Simulation summary

Calculations on a phosphorus atom occupying a gallium lattice site (PGa) in cubic gallium arsenide (in the q = +2 charge state) with r2SCAN meta-GGA yield a P off-site displacement Δr of 0.00 Å.

With r2SCAN meta-GGA, we obtain for a phosphorus atom occupying an indium lattice site (PIn) in ZnInGaO₄ (indium gallium zinc oxide) (No. 160) (ordered host, defect in charge state +2) a P off-site displacement Δr of 0.02 Å.

Calculations on P on B's site in cubic BAs (F-43m) (charge +2) with r2SCAN meta-GGA yield a P off-site displacement Δr of 0.01 Å.

Calculations on a phosphorus atom occupying an aluminum lattice site (PAl) in corundum (aluminum oxide) (q = -2, P displaced from the lattice site after relaxation) with r2SCAN meta-GGA yield a P off-site displacement Δr of 0.85 Å.